Computed values

Formula  System  Method  Remark  ΔE_b for e⁻ capture (Marcus), initial charge state -2 [eV]
baddeleyite-type hafnium(IV) oxide  Os-for-Hf substitution (OsHf), spin magnetic moments of 0 and 1 μB in charge states -2 and -3, respectively  DFT (r2SCAN)  a lower electronic state was found; one charge is never the lowest (negative U); one vibration describes it poorly; the carrier changes its orbital on the way; from an extrapolated curve; such barriers missed their lab check, and real ones can be far lower  0.37